[r2SCAN] V5B6 (I41/amd): E_f = -0.89 eV atom⁻¹
[r2SCAN+rVV10] SnP3 (R-3m): E_f = -0.04 eV atom⁻¹